tetragonal Ca<sub>2</sub>MgPd<sub>3</sub>Sb<sub>4</sub> (P-4m2, no. 115) was studied in r2SCAN+D3(BJ)+SOC, where its density of states N(E) averaged over approximately E<sub>F</sub> ± 0.4 eV equals 0.345 states/eV per atom.
Within rigid-ion Morse (force field), the (110) facet of monoclinic Sc<sub>2</sub>Zr<sub>2</sub>O<sub>7</sub> (C2/m, no. 12) (15.8-Å-thick slab) (remark: doubtful: the cells may differ in a second way, such as a distortion that only some of them made, so their differences needn't come from the stated change) is found to have a specific surface energy of 0.03 J/m^2.
The (10-10) facet of rhombohedral Mg<sub>3</sub>VRh<sub>4</sub> (R-3m, no. 166) (6.2-Å-thick slab) was studied in PBEsol, where its density of states N(E) averaged over approximately E<sub>F</sub> ± 0.2 eV equals 0.612 states/eV per atom.
Within r2SCAN, Mg2LaNi9 (R-3m) is found to have a lattice constant a of 4.867 Å and a unit-cell parameter c of 23.52 Å. As measured, Mg2LaNi9 (R-3m) has a = 4.886 Å (PuNi3 type).
Within PBEsol, a Zn<sub>Ga</sub> center in tetragonal Be<sub>2</sub>CuGaTe<sub>4</sub> (I-42m, no. 121) (substituted fraction x = 1/4) is found to have a substitutional energy of 0.21 eV.
Within HSE06, a (0001) film of Mn2Ga2Si (about 10 Å thick (on the ordered crystal's own axes), with In for the outermost Ga) (remark: doubtful) is found to have a WF of 4.33 eV.
Within HSE06, monoclinic In<sub>4</sub>Al<sub>4</sub>P<sub>7</sub>As (Pm, no. 6) is found to have a computed largest spacing between adjacent energy levels near the Fermi level of 1.906 eV and a computed energy gap between occupied and unoccupied states of 1.906 eV.
Within HSE06, a (001)-oriented film of La<sub>3</sub>Ni<sub>3</sub>Ge<sub>2</sub> (film thickness ~8 Å, plane indexed on the ordered lattice) is found to have a density of states N(E) averaged over approximately E<sub>F</sub> ± 0.2 eV of 0.591 states/eV per atom.
A Cu<sub>Ag</sub> center in rhombohedral silver nitrate (AgNO<sub>3</sub>) (R-3c, no. 167) (substituted fraction x = 1/6) was studied in PBEsol, where its substitutional energy equals 0.05 eV.
An Ag<sub>In</sub> center (next to 12 Cu, 3 Hf and 1 In) in monoclinic HfCu<sub>8</sub>In<sub>3</sub> (Cm, no. 8) (substituted fraction x = 1/9) was studied in HSE06, where its density of states N(E) averaged over approximately E<sub>F</sub> ± 0.4 eV equals 0.177 states/eV per atom.
Within PBEsol, the (101) facet of tetragonal Ta<sub>4</sub>WMn<sub>5</sub> (P4/mmm, no. 123) (11.8-Å-thick slab) is found to have a WF of 4.13 eV.
A nanosheet of monoclinic TiMoReS<sub>6</sub> (Cm, no. 8) (2 layers thick) was studied in HSEsol, where its computed energy band gap equals 0.00 eV.